DFT results

| formula | symmetry | theory | result |
|---|---|---|---|
| Ca3 Ge12 Lu5 Ni4 | Pmmm | r²SCAN | ρ 7.50 g cm⁻³; decomposition energy (negative if stable) 30 meV atom⁻¹; E_coh per atom 4.56 eV/atom; total DOS at the Fermi energy 0.29 per eV per atom |
| La1 O6 Sc3 | P63/m | r²SCAN | V/N 13.6 Å^3/atom |